We ran DFT (r2SCAN) on TiIrSi2 (P21/m) and found that its cell parameter a is 4.685 Å, its b-axis lattice constant is 3.982 Å, its c-axis lattice parameter is 6.163 Å, its ρ is 8.688 g cm⁻³, its mean nearest-neighbour distance is 2.435 Å and its conventional unit cell angle β is 99.93 deg. When SnSiO4 (Cmmm, No. 65) is calculated with DFT (PBEsol), the volume per atom is 10.0 Å³/atom. We ran DFT-LDA on Sb2IrCoO6 (P4mm, No. 99) and found that its volume per atom is 11.4 Å³/atom. We ran MACE-MPA-0 (machine-learned potential) on InLiTl2Cl6 (P-3m1, No. 164) and found that its volume per atom is 28.7 Å³/atom. We ran PBE+D3(BJ) on ScB7N8 (Cm) and found that its formation enthalpy is -1.11 eV per atom. We ran DFT (PBE) on ZrSe (P63/mmc, No. 194) and found that its frequency of the lowest Γ-point optical mode (negative values denote imaginary frequencies) is 158.8 cm⁻¹. We ran MACE-MPA-0 (machine-learned potential) on AgY2O4 (I4/mmm, No. 139) and found that its elastic stiffness coefficient c44 is 8.71 GPa. We ran vdW-DF-C09 on PbZrSr2O6 (P4/m, No. 83) (at the lattice parameters of Sr2ZrSnO6) and found that its electron effective mass is 0.33 m_0. We ran GFN1-xTB (tight binding) on Pb2SeTe (R-3m) (-1% biaxial strain in the (0001) plane) (remark: without LO-TO splitting) and found that its top zone-centre optical mode is 170 cm⁻¹. When ZnMgSi2As4 (I-4, No. 82) (ε_[110] = -3.6%, uniaxial) is calculated with HSE06@PBE, the calculated bandgap energy is 1.75 eV. We ran DFT (PBE) on CrTaC2 (R-3m, No. 166) (at the lattice parameters of TaWC2) and found that its total magnetic moment per atom is 0.47 μB per atom. We ran DFT (PBEsol) on an isolated sheet of lead selenite and found that its electron effective mass is 0.51 m_0. When TaTiZr2Si4 (Pmm2, No. 25) is calculated with DFT-LDA, the volume per atom is 16.1 Å³/atom. When K3TiF7 (P4/mbm) is calculated with DFT (PBEsol), the Hill shear modulus is 11.68 GPa, the Young's modulus (Voigt–Reuss–Hill average) is 31.40 GPa, the elastic stiffness coefficient c11 is 37.68 GPa, the elastic stiffness coefficient c12 is 34.83 GPa and the elastic stiffness coefficient c13 is 23.74 GPa. We ran DFT-LDA on NaAs (P212121, No. 19) (at 2 GPa) and found that its hole effective mass (harmonic mean over directions) is 0.566 m_0. When eta2-CuAl is calculated with DFT (PBEsol), the density of states within about 0.2 eV of the Fermi energy is 0.204 states/eV per atom. We ran DFT (r2SCAN) on PbZnO2 (P4/nmm) (+1% biaxial strain in the (001) plane) and found that its hole effective mass (harmonic mean over directions) is 0.784 m_0. We ran DFT (r2SCAN) on TiHf2O6 (P-3m1, No. 164) and found that its electron effective mass is 2.24 m_0. We ran DFT (PBE) on GaInO3 (R3m, No. 160) and found that its calculated bandgap energy is 0.00 eV. In experiments on GaInO3 (β-Ga2O3 type, C2/m), the band gap is 3.3 eV (approximate). When Fe2Pt3Pd3 (Cmmm) (at 20 GPa) is calculated with DFT (r2SCAN), the total magnetic moment per atom is 1.15 μB per atom. When a sheet of ZrSe2 is calculated with GFN1-xTB (tight binding), the calculated bandgap energy is 0.68 eV. We ran DFT (PBE) on MgZnO2 (Cm) (Cm order with 54% unlike pairs) and found that its volume per atom is 12.3 Å³/atom. When FeMnGe2 (P21, No. 4) (+1.6% [100] uniaxial strain, lateral dimensions fixed) is calculated with DFT-LDA, the density of states within about 0.2 eV of the Fermi energy is 0.850 states/eV per atom, the spin polarization P close to the Fermi level is -52.59 % and the maximum local spin moment is 1.891 μ_B. We ran DFT-LDA on Zr2AgCuSi4 (P-4m2) (-1% uniaxial strain along [110]) and found that its calculated bandgap energy is 0.00 eV. When GeS2 (P6222) is calculated with DFT (PBE), the electron effective mass is 0.17 m_0. We ran WC on AlCu3 (P63/mmc, No. 194) (remark: doubtful: it includes the strain energy of another functional's geometry) and found that its formation enthalpy is -0.20 eV per atom. When AlCu3 (phase not stated) is measured, the formation enthalpy is -16.8 kcal/mol, or -0.182 eV/atom (298 K). We ran rev-vdW-DF2 on Ni2OSI2 (Pmm2) and found that its cell parameter a is 3.555 Å, its b-axis lattice constant is 4.009 Å, its c-axis lattice parameter is 8.846 Å, its ρ is 5.522 g cm⁻³, its mean nearest-neighbour distance is 2.349 Å and its minimum first-shell coordination distance d_min of S is 2.244 Å. When BaMg2Pb2 (P4/nmm) (+1.5% biaxial strain in the (001) plane, other dimensions held) is calculated with TPSS (remark: doubtful), the density of states within about 0.2 eV of the Fermi energy is 0.266 states/eV per atom. When CoHgPb4 (I422) is calculated with DFT (PBEsol) (remark: without LO-TO splitting), the top zone-centre optical mode is 159 cm⁻¹. We ran optB88-vdW on PbFCl-type bismuth oxybromide and found that its frequency of the lowest Γ-point optical mode (negative values denote imaginary frequencies) is 55.07 cm⁻¹. When Sc3B5N8 (P3m1, No. 156) is calculated with DFT-LDA, the formation enthalpy is -0.70 eV per atom. When Ti2LaKO6 (Amm2, No. 38) is calculated with PW91, the calculated bandgap energy is 1.92 eV.